Computed values

| crystal | case | theory | remark | σ$_{11}$ for bulk material strained to match the film (axis 1 along the 2.85 Å in-plane cell edge, tension positive) [GPa] | in-plane normal stress of the equally strained bulk transverse to the 2.85 Å lattice vector (positive in tension) [GPa] | absolute in-plane shear stress of the equally strained bulk along the 2.85 Å lattice vector [GPa] | σ$_{surf}$ along the 2.85 Å cell vector (tension-positive convention) [N/m] | surface stress component perpendicular to the 2.85 Å axis (positive in tension) [N/m] | magnitude of the surface stress f$_{xy}$ (x along the 2.85 Å cell edge) [N/m] |
|---|---|---|---|---|---|---|---|---|---|
| a free-standing (001) film of 6 cation layers cut from θ (C2/m) Al2O3 | indexed on a 11.8 × 2.9 × 5.6 Å cell, at -2% biaxial strain, bare | r2SCAN+rVV10 | not checked against measurements | -10.75 | -6.15 | 0.00 | 8.14 | 13.66 | 0.00 |